Computed values

PbIn2Zr2S4 (P-3m1, No. 164) | r2SCAN+rVV10 | magnetic moment per atom 0.00 μB/atom
Ba(BH4)Br (R3m, No. 160) | r²SCAN | magnetic moment per atom 0.00 μB/atom
NaTaN2 (Cm, No. 8) | r²SCAN | magnetic moment per atom 0.00 μB/atom
NaCoF3 (Cmcm) | PBEsol | magnetic moment per atom 0.00 μB/atom
TlSnCl3 (Cc) | r2SCAN+rVV10 | magnetic moment per atom 0.00 μB/atom
β-SnF2 (P2_12_12_1, No. 19) | optB86b-vdW | magnetic moment per atom 0.00 μB/atom
ZnBrCl (Pna2_1, No. 33) | r²SCAN | magnetic moment per atom 0.00 μB/atom
Ca2HgBr6 (P-31m, No. 162) | PBE | magnetic moment per atom 0.00 μB/atom
ScIrSn4 (I4/mcm, No. 140) | r²SCAN | magnetic moment per atom 0.00 μB/atom
1H-CaAlSi | BEEF-vdW | magnetic moment per atom 0.00 μB/atom
ZrCl (P4/nmm, No. 129) | r2SCAN+rVV10 | magnetic moment per atom 0.00 μB/atom
RbAgBr2 (Cmcm, No. 63) | r2SCAN+rVV10 | magnetic moment per atom 0.00 μB/atom
Nb2IrPt2Sn3 (Imm2) | r²SCAN | magnetic moment per atom 0.00 μB/atom
YbCuBi (P6_3mc, No. 186) | r²SCAN | magnetic moment per atom 0.00 μB/atom
Li3TlTiSe4 (R3m, No. 160) | r2SCAN+rVV10 | magnetic moment per atom 0.00 μB/atom
Li4H (P-3m1) | r2SCAN+rVV10 | magnetic moment per atom 0.00 μB/atom